We ran DFT (r2SCAN) on the (11-2) surface of brannerite-type MgV2O6 (space group C2/m) and found that its surface formation energy is 0.94 J/m^2.
When a (031) slab of SrAg2GeTe4 (space group #23) is calculated with DFT (r2SCAN), the surface formation energy is 0.29 J/m^2.
When a (10-1) slab of Li3Zn3ScTi5O16 (space group #4) is calculated with DFT (r2SCAN), the surface formation energy is 1.19 J/m^2.
When a (001) slab of NaAu4In2 (space group #139) is calculated with DFT (r2SCAN), the surface formation energy is 0.55 J/m^2.
We ran DFT (r2SCAN) on a (001) slab of Zr2Be2Tl (space group #127) and found that its surface formation energy is 2.14 J/m^2.
We ran r²SCAN+rVV10 on a (10-17) slab of SnGe4Te4Se (space group #160) and found that its surface formation energy is 0.41 J/m^2.
We ran DFT (r2SCAN) on a (114) slab of MgBeSn2P4 (space group #82) (remark: may be polar) and found that its surface formation energy is 0.91 J/m^2.
We ran DFT (r2SCAN) on a (100) slab of ZrGe (space group #198) and found that its surface formation energy is 0.64 J/m^2.
When a (201) slab of HfSb (space group #198) is calculated with DFT (r2SCAN), the surface formation energy is 1.21 J/m^2.
We ran r²SCAN+rVV10 on a (010) slab of ScGaS3 (space group #36) and found that its surface formation energy is 0.14 J/m^2.
When a (121) slab of VMo5B4 (space group #83) is calculated with DFT (r2SCAN), the surface formation energy is 3.04 J/m^2.
When a (20-21) slab of SrMg2Bi2 (space group #164) is calculated with DFT (r2SCAN), the surface formation energy is 0.52 J/m^2.